Simulation summary

Crystal & Symmetry & System & Method & Remark & Result \\
\hline
Ga-site vacancy close to the Al2O3/In0.5Ga0.5As(001) interface (As-terminated substrate) & - & 2.4 Å into the In0.5Ga0.5As from interface 2, the lower As-terminated (001) face of In0.5Ga0.5As against Al2O3, at a site bonded to 4 As, Fermi level at the VBM of In0.5Ga0.5As, against α-Ga & HSE06 & one site in one model; the defect moves or rebonds away from this site; a hybrid's energy for a metal is a doubtful reference; not checked against measurements & defect formation energy in charge state +1 1.15 eV; defect formation energy in charge state 0 2.26 eV \\
the reaction Rh(EtCp)(chd)* → Rh(cyclo[CH2CHCHCHCHCH])(EtCp)* + H* on Rh(111) precovered with 7.6 O per nm² & - & 1.57 nm² cell, chd: 1,3-cyclohexadiene & optB88-vdW//rev-vdW-DF2 & the same calculation in rev-vdW-DF2 missed its lab check on clean surfaces' barriers; the layer has a lower arrangement that the search missed; counts from the reactant's rearranged layer; the top may be too high, as its layer is in a higher form than the reactant's; the search may have missed a lower arrangement of the layer; any barrier to entering the layer is left out & TS energy vs. gas-phase reactant -1.17 eV \\
gallium phosphide (GaP) & - & Ta atom occupying a Ga lattice site, net spin moment: 2 μB for charge 0, 1 μB for charge -1 & DD-r2SCAN & the spin is unsure; such values missed their lab check & vertical transition energy for radiative electron capture, initial charge state 0 0.05 eV; E_abs for electron photoemission to the conduction band from q = -1 (vertical) 0.21 eV; Eem^vert (h⁺ capture, initial q = -1) 2.14 eV; vertical absorption energy for exciting a valence band electron to the defect at charge 0 2.30 eV \\
Pd2Si & P-62m & Ti migration by the vacancy mechanism, on Pd's site, paired with a vacancy of Pd, rich limits set by the pure elements or spontaneous vacancies, ignoring other compounds & r2SCAN & this method missed its lab check; diffusion in real samples may be far faster & activation energy for diffusion including vacancy formation in the palladium-rich limit 2.83 eV; activation energy for diffusion including vacancy formation in the silicon-rich limit 1.79 eV \\
Al2Ti & Cmmm & interstitial O next to a vacancy of Ti, with the a axis shorter than b & PBEsol + defect scattering theory & not checked against measurements & average residual resistivity per at.% over crystal directions, dilute limit 57.6 μΩ cm per at.% \\
m-hafnia & - & pair made of a Zr atom occupying a Hf lattice site and a Ti atom occupying a Hf lattice site, charge -1, spin 1/2, about C1 symmetry, nucleus: Zr with 7 O at 2.03 to 2.29 Å, part of the defect, 3.85 Å from the atom with the most spin & HSE06 & not checked against measurements & quadrupolar coupling constant of ⁹¹Zr -29.2 MHz; electric field gradient asymmetry parameter 0.09 \\
hydroxylated tetragonal SrTiO3(001) surface with SrO termination in reconstructed form, carrying OH that bridge two Sr and lattice OH, after 3.3 HCl per nm² have adsorbed & - & lateral cell area of 1.21 nm² & r2SCAN+rVV10 & a rebuilt layer, which a real surface needn't reach; from a provisional projection & mean ICOHP per Cl–Sr bond, added Cl with 1 Sr neighbours -1.09 eV; mean Cl-Sr bond order (ICOBI) for added Cl bonded to 1 Sr 0.15 \\
gaseous OAc & - & name: the neutral radical of the acetato ligand & binary-encounter-Bethe (BEB) theory on G0W0 levels//ωB97X-D3(BJ) & not checked against measurements & total electron-impact ionization cross section Q_ion(100 eV) 7.45 Å²; total electron-impact ionization cross section Q_ion(200 eV) 6.32 Å²; total electron-impact ionization cross section Q_ion(500 eV) 3.90 Å²; total electron-impact ionization cross section Q_ion(1000 eV) 2.42 Å² \\
monolayer of MoS2 with S replaced by F at 1.4 per nm² & - & recoil ejection of Mo from the surface, surface-normal outward recoil, Mo with 5 Mo-S / 1 Mo-F bonds to the surface, 1.58 Å below the topmost atom, lateral cell 1.40 nm², 0 K & r2SCAN+rVV10 on r2SCAN geometries & not checked against measurements & single-point removal energy of neutral Mo with no geometry optimization 12.03 eV \\
magnesium oxide (MgO) & - & pair made of a Ti atom occupying a Mg lattice site and a N atom occupying an O lattice site, charge 0, spin 1/2, about C4v symmetry, nucleus: Ti with 1 N at 1.89 Å and 5 O at 2.13 to 2.20 Å, part of the defect and with the most spin & HSE06 & transition-metal guests' couplings missed their lab check; the orbital term is left out, and may be large & A_dip(⁴⁷Ti) (A∥ = A_iso + 2A_dip) 16.8 MHz \\
GaAlSb2 & P-4m2 & W on Ga's site, an ordered alloy, in the growth that favours it most, with chemical potentials relative to the elements of 0 eV for W and -0.41 eV for Ga & r2SCAN+rVV10 with HSE06 band edges & not checked against measurements & ΔEf(q = +1) with the Fermi energy at the VBM 3.04 eV; ΔEf(q = 0) with the Fermi energy at the VBM 3.72 eV; ΔEf(q = -1) with the Fermi energy at the VBM 4.83 eV; ΔEf(q = -2) with the Fermi energy at the VBM 6.44 eV; defect formation energy E^f for a mid-gap Fermi level 3.58 eV \\
F-43m InSb containing 9.0×10²⁰ cm⁻³ of Zn_In defects (6.25% of In sites) & - & neutral dopants in a periodic supercell, lattice constants fixed at the undoped r2SCAN+rVV10 values, without SOC & HSE06 on r2SCAN geometries & not checked against measurements & penetration of the Fermi level into the valence band 0.310 eV; conduction band minimum relative to the Fermi level 0.616 eV \\
Si(100)-(2×1), with one H on each dimer atom & - & band of the C-C stretch of CH3 bonded to C (mixed with the skeletal bend at C bonded to three C and Hf; 2 modes per cell) at the reacting site after the step Si-H* + Hf(MeCp)2Me(OMe) → Si-Hf(MeCp)2(OMe)* + CH4, 1.2 nm² cell & rev-vdW-DF2 & not checked against measurements; the product may have lower forms & IR intensity per cell with the field normal to the surface 0.2 km/mol \\
a-Ga2O3 & - & O atom (bonded to 3 Ga; 2.95 Å from the defect) at interstitial H (charge +1; as a hydroxyl; nearest metals Ga at 2.4 Å, Ga at 2.4 Å, Ga at 2.6 Å, Ga at 2.7 Å and Ga at 3.4 Å) & r2SCAN & not checked against measurements; a learned potential made the glass; without the cell's charged background, about 0.2 eV higher per unit of positive charge; with the core hole its sign may differ & initial-state contribution to the O 1s binding energy shift from the average over O atoms in the defect-free film 0.33 eV; initial-state O 1s core-level binding energy shift relative to the same atom in the defect-free structure 0.13 eV \\
IGZO (InGaZnO4) & P2/m & pair made of a W atom occupying an In lattice site and a Li atom occupying a Zn lattice site, Ga and Zn ordered in rows, charge 0, spin 1, on the In site with 6 O at a mean 2.19 Å, about C1 symmetry, nucleus: In with 6 O at 2.14 to 2.24 Å, 3.35 Å from the atom with the most spin & PBEsol on HSE06 geometries & sensitive to the k-mesh & e²Qq/h of ¹¹⁵In 150 MHz; integrated spin magnetization in the atom's Voronoi volume 0.027 electrons \\
α-cristobalite SiO2(101) with 4.9 single silanols per nm² & - & band of the O-H stretch of hydrogen-bonded OH bonded to Si (one mode per cell) at the reacting site before the step O-HfCl2(OH)* + H2O → O-HfCl(OH)2* + HCl (earlier: HfCl4 binds at O-H and loses Cl as HCl, then H2O replaces the grafted group's Cl with OH, releasing HCl), 1.6 nm² cell & r2SCAN+rVV10 & such values missed their lab check in r2SCAN+rVV10 & harm. freq. 3408 cm^-1; harmonic frequency with H replaced by D 2489 cm^-1 \\
GaN & P63mc & ordered alloy with Sc on 1 of 6 Ga sites, wurtzite structure, neutral Ga5ScN6 cell of symmetry P31m, in shear on (10-10) along [-12-10], other stresses relaxed & PBEsol & - & true shear stress τ at γ = 1.4% 1.14 GPa; true shear stress τ at γ = 3.5% 2.85 GPa; true shear stress τ at γ = 7% 5.56 GPa; true shear stress τ at γ = 10.5% 8.01 GPa; true shear stress τ at γ = 14% 10.1 GPa; true shear stress τ at γ = 17.5% 11.8 GPa \\
tantalum (Ta) & Im-3m & substitutional Ga (Ta site) at the mixed-character 1/2⟨111⟩ dislocation with 71° between line and Burgers vector, b = 1/2⟨111⟩, ξ ∥ ⟨111⟩, (110) glide plane, defect repeated periodically every 8.5 Å along the line & PBEsol & the same calculation in r2SCAN missed its lab check & Eb to the dislocation, positive if attractive 0.70 eV \\
amorphous In-Ga oxide (In:Ga = 1:1) & - & O atom (neighbours Ga at 1.87 Å (which has 4 O), Ga at 1.92 Å (5 O), Ga at 2.01 Å (5 O)), defect-free, quenched sample 7 & HSE06 ΔSCF on r2SCAN geometries & not checked against measurements; a learned potential made the glass & O 1s core-level binding energy shift relative to the O average in the defect-free film 0.47 eV \\
a-In2O3 & - & O atom (bonded to 4 In at 2.09 to 2.30 Å), quenched structure 5, no defects & r2SCAN & such values missed their lab check; a learned potential made the glass & ¹⁷O quadrupole coupling constant (C_Q) 1.50 MHz; quadrupolar asymmetry parameter ηQ 0.16 \\
the reaction Co(Me-amd)2(g) + 7/4 BH3(g) → Co(s) + 7/4 BH2N(C(CH3)(NCH3))(CH3)(g) + 1/4 N2(g) + CH4(g) & - & Me-amd: N,N'-dimethylacetamidinate & optB88-vdW//rev-vdW-DF2 & this method missed its lab check, putting depositions too far uphill & ΔE_rxn (electronic) -4.58 eV; reaction Gibbs energy at 200 °C with all gaseous species at partial pressures of 1 bar -4.38 eV; reaction Gibbs energy at 300 °C with all gaseous species at partial pressures of 1 bar -4.37 eV; reaction Gibbs energy at 400 °C with all gaseous species at partial pressures of 1 bar -4.36 eV \\
β-Si3N4(0001) with surface densities of 6.0 nm⁻² for NH2 and 6.0 nm⁻² for NH & - & band of the rock of CH3 bonded to N (the 2nd highest in wavenumber of 3 such; one mode per cell) at the reacting site after the step N-Hf(NH2)(NMe2)2* + NH3 → N-Hf(NH2)2(NMe2)* + HNMe2 (earlier: Hf(NMe2)4 binds at N-H and loses NMe2 as HNMe2, then NH3 replaces the grafted group's NMe2 with NH2, releasing HNMe2), lateral cell size 1.5 nm² & rev-vdW-DF2 & such values missed their lab check in r2SCAN+rVV10; the product may have lower forms & harm. freq. 1113 cm^-1 \\
TiRu & Pm-3m & Ge atom occupying a Ru lattice site, chemical-potential range limited by precipitation of the pure elements or by vacancies forming spontaneously, without other compounds as competing phases & r2SCAN & not checked against measurements & Ge impurity formation energy in the Ru-rich limit, referenced to bulk Ge 1.35 eV; Ge impurity formation energy in the Ti-rich limit, referenced to bulk Ge -0.34 eV \\
zinc blende AlN with Be on 16.7% of the cation sites and Sn on 16.7% of the cation sites & - & stress-free, one quasi-random Al32Be8Sn8N48 cell & r2SCAN+rVV10 & - & volume per cation 21.28 Å3 \\
initially bare 4H-SiC(11-20), after adsorbing 3.7 S per nm² & - & reaction H2S(g) → S(surface) + H2(g), 1.07 nm² cell & RPA@PBEsol//r2SCAN+rVV10 & r2SCAN+rVV10 missed its lab check on metals & mean energy of reaction for building up this coverage from zero -1.47 eV \\
V_O–S complex near the a-SiO2/a-InGaZnO4 interface & - & 0.7 angstroms inside the InGaZnO4 (amorphous) from interface 2 & HISS & one site in one model; shallow levels aren't counted & equilibrium charge state for EF = E_VBM of a-InGaZnO4 2 e; q(EF = E_CBM), a-InGaZnO4 0.00 e \\
amorphous In-Ga-Zn oxide (In:Ga:Zn = 3:2:1) & - & In atom (neighbours O at 1.98, 2.09, 2.12, 2.20 and 2.29 Å; nearest metal Ga at 2.93 Å; 2.26 Å from the defect) at an O vacancy (charge +2; the missing O was bonded to 1 In, 2 Ga and 1 Zn; nearest metals In at 2.3 Å, Zn at 2.4 Å, Ga at 2.6 Å, Ga at 2.7 Å and Ga at 3.1 Å) & LAK ΔSCF on r2SCAN geometries & not checked against measurements; a learned potential made the glass; without the cell's charged background, about 0.2 eV higher per unit of positive charge & In 3d core-level binding energy shift relative to the In average in the defect-free film 0.24 eV \\
CH2OH adsorbed on the Ru(10-15) surface with 1.8 preadsorbed Cp ligands per nm² & - & simulation cell of 1.69 nm² in the surface plane & rev-vdW-DF2 & - & shortest C-Ru distance (adsorbate C, surface Ru) 2.14 Å; shortest H-Ru distance (adsorbate H, surface Ru) 1.89 Å; maximum C–H bond distance in the adsorbate 1.19 Å; intramolecular C–O bond length of the adsorbed species 1.42 Å; intramolecular O–H bond length of the adsorbed species 0.99 Å \\
neutral Si–O bond hydrolysis in SiF3–OSiH3 (SiO2 cluster model) in water & - & associative reaction in pure water with 2 more waters included explicitly & ωB97M-V/SMD//B3LYP-D4 & this method missed its lab check & electronic energy change on forming the reactant complex from the isolated reactants -25.9 kJ mol⁻¹; electronic energy of the first intermediate (adduct) relative to the separated reactants -43.8 kJ mol⁻¹; ΔE_elec of the H-transfer transition state TS2 vs. separated reactants -30.4 kJ mol⁻¹; relative electronic energy of the second intermediate (adduct, separated reactants set to zero) -45.3 kJ mol⁻¹; ΔE(TS3, H transfer) relative to isolated reactants -26.8 kJ mol⁻¹; third-intermediate (adduct) electronic energy relative to the reactants at infinite separation -29.8 kJ mol⁻¹ \\
2H-stacked MoSe2 (P63/mmc) in which rhenium substitutes for 4.17% of the molybdenum atoms (impurity density 6.7×10²⁰ cm⁻³) & - & neutral dopants periodically arranged in the layered bulk, cell fixed to the undoped r2SCAN+rVV10 one, spin-orbit interaction omitted & HSE06 on r2SCAN+rVV10 geometries & not checked against measurements & Fermi level relative to the conduction band minimum in the rigid-band model of the undoped host with the same number of electrons 0.142 eV; g(EF) of the undoped host in the rigid-band model at equal electron concentration 7.4e+21 per eV per cm³ \\
an extra Mo atom in amorphous La2Si2O7 & - & charge +3, Fermi level at mid-gap, mean over cells' lowest sites & r2SCAN & not checked against measurements; a learned potential made the glass & solution energy with respect to elemental bulk Mo 0.60 eV; solution energy referenced to the isolated Mo atom -5.01 eV \\
NH3* + Cl* → NH2* + HCl* on Si-terminated Mo5Si3(110) & - & - & r2SCAN+rVV10//rev-vdW-DF2 & not checked against measurements & energy change of the surface reaction, each species adsorbed on its own 1.16 eV \\